Task: estimate the PBEsol result for Mn$_{2}$NiGaN [P4/mmm].
Answer: total magnetic moment per atom 0.66 μB per atom